Computed values

We ran r²SCAN+U on Li2Ni31O32 (P-3m1) and found that its shear modulus is 106 GPa and its Young's modulus is 271 GPa.
We ran r2SCAN on Sc2(CN2)3 (scandium carbodiimide) (R-3c) and found that its shear modulus is 32 GPa and its Young's modulus is 85 GPa.
We ran r²SCAN+rVV10 on Sc2SiAs (Cmcm) and found that its shear modulus is 63 GPa and its Young's modulus is 156 GPa.
When GdLu2H3O3 (Imm2) is calculated with r2SCAN, the shear modulus is 81 GPa and the Young's modulus is 203 GPa.